First-principles data

Formula & Symmetry & System & Method & Result \\
\hline
LiAg6Au & Fm-3m & - & DFT-r2SCAN & formation energy -0.09 eV/atom \\
Zr5Te4 & I4/m & - & r2SCAN, from the optical spectrum & plasma frequency of the conduction electrons 2.49 eV \\
Li4Mg4Pt2Au2In3Al & Cmm2 & (001) surface & DFT-r2SCAN & E_surf 0.98 J/m2 \\
cubic CaO2 & #205 & - & DFT-HSE06 & calculated bandgap 5.74 eV \\